Formula, Symmetry, Theory, Calculated band gap [eV], experiment
C15 LaMg2, Fd-3m, PBE, 0.00, "band gap 0 eV (C15, a metal, no gap)"
cubic SrHfF6, Fm-3m, HSE06, 9.26, -